Calculated properties

At the r2SCAN+rVV10 level, an O atom (bonded to C and Si; one of 2 alike) of intact adsorbed Si(OEt)4 on bare monoclinic-phase HfO2 (001) substrate (adsorption density 0.95 nm⁻²) (remark: the surface is metastable, as it has a lower form; partly dissociated, with a bond stretched by over 18%; at best metastable, as a reacted form is lower) shows an O–C bond length of 1.43 Å, an O–Si bond length of 1.63 Å and a height h above the top non-H atom of the adsorbate-free slab of 2.4 Å.